| Crystal | Space group | System | Theory | Result | expt. |
|---|---|---|---|---|---|
| Ru₂Co₂PtAl₅ | P4mm, tetragonal | uniaxial strain ∥ [001]: +2.4% | DFT (PBE) | lattice parameter along the a axis 2.963 Å; lattice parameter c 14.98 Å; theoretical density 8.203 g/cc; mean nearest-neighbour (NN) spacing 2.544 Å; shortest Pt–neighbor distance in the first coordination shell 2.664 Å; maximum distance from Pt to its first-shell neighbors 3.127 Å | - |
| indium nitride | F4̄3m, cubic | - | DFT (PBE) | lattice parameter along the a axis 5.041 Å; theoretical density 6.681 g/cc; mean nearest-neighbour (NN) spacing 2.183 Å; shortest distance between indium and a neighbouring atom 2.183 Å | a = 4.98 Å (3C, 298 K), density = 6.97 g/cm³ (cubic, X-ray) |
| Ta₂MoLi | Fm3̄m, cubic | - | DFT (PBEsol) | lattice parameter along the a axis 6.345 Å; theoretical density 12.09 g/cc; mean nearest-neighbour (NN) spacing 2.747 Å | - |
| Cd₇S₅Se₂ | I4̄m2, tetragonal | - | DFT (PBEsol) | lattice parameter along the a axis 4.179 Å; lattice parameter c 41.28 Å; theoretical density 5.091 g/cc; mean nearest-neighbour (NN) spacing 2.545 Å; shortest S–neighbor distance in the first coordination shell 2.531 Å; maximum distance from S to its first-shell neighbors 2.535 Å | - |
| ordered Ge₀.₂₅Si₀.₇₅C | Cm, monoclinic | -2% biaxial strain parallel to (001) | DFT (PBE) | lattice parameter along the a axis 9.689 Å; b 2.806 Å; lattice parameter c 6.711 Å; theoretical density 3.867 g/cc; mean nearest-neighbour (NN) spacing 1.789 Å; shortest C–neighbor distance in the first coordination shell 1.522 Å | - |
| GaBAsP | R3m | -0.75% uniaxial strain along [1-100] | r2SCAN+rVV10 | lattice parameter along the a axis 3.590 Å; lattice parameter c 17.91 Å; theoretical density 4.625 g/cc; mean nearest-neighbour (NN) spacing 2.088 Å; shortest As–neighbor distance in the first coordination shell 2.175 Å; maximum distance from As to its first-shell neighbors 2.430 Å | - |
| K₂CuSb | Cmcm, orthorhombic | - | r2SCAN meta-GGA | lattice parameter along the a axis 10.55 Å; b 7.896 Å; lattice parameter c 6.242 Å; theoretical density 3.367 g/cc; mean nearest-neighbour (NN) spacing 3.017 Å; shortest Sb–neighbor distance in the first coordination shell 2.501 Å | - |
| ordered Sn₀.₅Ge₀.₅Se₀.₂₅Te₀.₇₅ | Pm, monoclinic | uniaxial strain ∥ [100]: -1.5% | rev-vdW-DF2 | lattice parameter along the a axis 4.501 Å; b 4.284 Å; lattice parameter c 11.95 Å; theoretical density 6.083 g/cc; mean nearest-neighbour (NN) spacing 2.759 Å; shortest Se–neighbor distance in the first coordination shell 2.536 Å | - |
| ordered In₀.₂₅Ga₀.₇₅Se₀.₅S₀.₅ | P3m1, trigonal | +2% biaxial strain parallel to (0001) | PBE+D3(BJ) | lattice parameter along the a axis 3.830 Å; lattice parameter c 15.71 Å; theoretical density 4.542 g/cc; mean nearest-neighbour (NN) spacing 2.479 Å; shortest Ga–neighbor distance in the first coordination shell 2.419 Å; maximum distance from Ga to its first-shell neighbors 2.620 Å | - |
| WC-type niobium nitride | - | at a pressure of 9 GPa | r2SCAN meta-GGA | lattice parameter along the a axis 2.926 Å; lattice parameter c 2.855 Å; theoretical density 8.388 g/cc; mean nearest-neighbour (NN) spacing 2.212 Å; shortest N–neighbor distance in the first coordination shell 2.212 Å; maximum distance from N to its first-shell neighbors 2.212 Å | NbN (WC type, P-6m2) at ambient pressure: a = 2.95, c = 2.772 Å (N-deficient, NbN0.80-NbN0.90); NbN (phase not stated) at ambient pressure: density = 8 g/cm³ |
| HgCdSTe | R3m | +0.75% biaxial strain in the (10-10) plane | DFT (PBEsol) | lattice parameter along the a axis 4.339 Å; lattice parameter c 21.62 Å; theoretical density 6.627 g/cc; mean nearest-neighbour (NN) spacing 2.616 Å; shortest Te–neighbor distance in the first coordination shell 2.767 Å; maximum distance from Te to its first-shell neighbors 2.821 Å | - |
| PdPtCo₂O₄ | C2/m, monoclinic | -3% biaxial strain parallel to (100) | DFT (PBEsol) | lattice parameter along the a axis 12.09 Å; b 2.728 Å; lattice parameter c 4.718 Å; theoretical density 10.41 g/cc; mean nearest-neighbour (NN) spacing 1.897 Å; shortest Co–neighbor distance in the first coordination shell 1.861 Å | - |
| CaMgHfGe₂ | Cmmm, orthorhombic | -1% biaxial strain parallel to (001) | DFT (PBEsol) | lattice parameter along the a axis 9.687 Å; b 10.19 Å; lattice parameter c 4.062 Å; theoretical density 6.432 g/cc; mean nearest-neighbour (NN) spacing 2.695 Å; shortest Ca–neighbor distance in the first coordination shell 2.904 Å | - |
| IrCuAs₂I₂ | P2₁/c, monoclinic | - | PBE+D3(BJ) | lattice parameter along the a axis 6.419 Å; b 6.306 Å; lattice parameter c 6.356 Å; theoretical density 8.512 g/cc; mean nearest-neighbour (NN) spacing 2.550 Å; conventional unit-cell parameter β 90.69 deg | - |
| cerium nitride | Fm3̄m, cubic | - | DFT (PBEsol) | lattice parameter along the a axis 4.988 Å; theoretical density 8.247 g/cc; mean nearest-neighbour (NN) spacing 2.494 Å | a = 5.01 Å (NaCl type, structure type probable), density = 7.89 g/cm³ |
| NaLaZr₂O₆ | I4̄2m, tetragonal | - | DFT (PBE) | lattice parameter along the a axis 5.726 Å; lattice parameter c 8.368 Å; theoretical density 5.330 g/cc; mean nearest-neighbour (NN) spacing 2.190 Å; shortest Na–neighbor distance in the first coordination shell 2.681 Å; maximum distance from Na to its first-shell neighbors 2.863 Å | - |